First-principles data

Formula	Space group	Case	Functional	V/N [Å^3/atom]
NbW2MoSi8	P2/m	+0.5% biaxial strain in the (010) plane	LDA	13.5